First-principles data

According to r2SCAN meta-GGA, Na substituting for Ba (NaBa) in tetragonal Ba2Nb5O9 (P4/mmm) (sublattice concentration 1/4) has a substitution energy of 2.2 eV. According to r2SCAN meta-GGA, vanadium substituting for Ti in rhombohedral TiCuAl5 (R3m) (sublattice concentration 1/4) (remark: doubtful: it includes the strain energy of another functional's geometry) has a substitution energy of 0.3 eV. According to HSE06 hybrid DFT, N substituting for P in Sc2PAs (R-3m) (1 in 13) has a substitution energy of 1.1 eV. At the DFT (PBEsol) level, Ti substituting for Cr (TiCr) in cubic HfCrRuAl (F-43m) (sublattice concentration 1/8) shows a substitution energy of 0.2 eV. According to DFT (PBEsol), Se substituting for C (Se(C)) in hexagonal V2GaC (P6_3/mmc) (sublattice concentration 1/8) has a substitution energy of 3.8 eV. According to DFT (PBEsol), S substituting for Cl in Ba4As2ClI (P2/m) (1 in 4) has a substitution energy of 1.4 eV. At the DFT (PBEsol) level, Sb substituting for Si (SbSi) in monoclinic Cd4SiSe6 (Cc) (sublattice concentration 1/4) shows a substitution energy of 1.9 eV. At the DFT (PBEsol) level, Mn substituting for Ti in Sn2TiO4 (P42/mbc) (1 in 4) shows a substitution energy of 4.2 eV.